Computed values

Formula	Symmetry	System	Functional	Result	experiment
Mn5Pt	Cmmm	shear strain of +2.25% between the [001] and [100] directions	GGA-PBEsol	DOS near EF (about ±0.4 eV) 1.004 states/eV per atom; strain energy 4.164 meV atom⁻¹; shear stress τ 5.063 GPa	-
Nb5Ge3	I4/mcm	-0.5% biaxial strain in the (100) plane	r²SCAN	DOS near EF (about ±0.4 eV) 0.411 states/eV per atom; strain energy 1.036 meV atom⁻¹; mean biaxial stress (tension positive) -2.013 GPa	-
Nb2MoWSe8	Pm	-	r²SCAN+D3(BJ)	DOS near EF (about ±0.4 eV) 0.377 states/eV per atom	-
Hf3TiSe8	R-3m	at p = 3 GPa	vdW-DF2	DOS near EF (about ±0.4 eV) 0.192 states/eV per atom	-
Sr2Mn3Bi2O2	I4/mmm	magnetic ordering: ferromagnetic	GGA-PBEsol	DOS near EF (about ±0.4 eV) 0.576 states/eV per atom; spin polarization near the Fermi level -8.39 %; maximum site-projected spin moment 3.767 μB	-
Mg3HfTi2Ag6	Cmmm	+2% [100] uniaxial strain, lateral dimensions fixed	GGA-PBEsol	DOS near EF (about ±0.4 eV) 0.713 states/eV per atom; spin polarization near the Fermi level 6.49 %; maximum site-projected spin moment 0.831 μB; strain energy 2.557 meV atom⁻¹; applied uniaxial stress (σ > 0 for tension) 2.457 GPa	-
Mo4Au3O12	Im-3	on the lattice of Mo4Cu3O12	r²SCAN	DOS near EF (about ±0.4 eV) 0.282 states/eV per atom	-
ScB12	Fm-3m	at 6 GPa	AM05	DOS near EF (about ±0.4 eV) 0.079 states/eV per atom	-
Mo10CuRhAl4	I-42m	-	r²SCAN	DOS near EF (about ±0.4 eV) 0.579 states/eV per atom	-
Nb4Te5S3	Cm	-	optB88-vdW	DOS near EF (about ±0.4 eV) 0.715 states/eV per atom	-
BiMnO3	C2/c	spins ferromagnetic	r²SCAN	DOS near EF (about ±0.4 eV) 0.105 states/eV per atom; spin polarization near the Fermi level 100 %; maximum site-projected spin moment 4.120 μB	BiMnO3 (monoclinic perovskite, C2): ordered moment = 3.2 μB (for Mn, 20 K, neutron powder diffraction)
Cu2WSe5	C2/m	-	SOGGA11	DOS near EF (about ±0.4 eV) 0.469 states/eV per atom	-